Simulation summary

Compound; Space group; Theory; Formation energy per atom [eV/atom]
Mo2GaN; Cmcm; r2SCAN; -0.21
AuHf30SbC15TeBr28; Cm; r2SCAN; -1.28
MoSiN3H; R3m; r²SCAN+rVV10; -0.92
Ba2Gd2O5; P4mm; r²SCAN+rVV10; -3.27
PdSnF6; R-3; r2SCAN; -2.23
CsYTa2O7; Pmc2_1; HSE06; -3.05
Ru4GaGe3; Im-3m; r2SCAN; -0.27
ordered Hg0.5Zn0.5Sn0.5Ge0.5P2; I-4; r²SCAN+rVV10; -0.14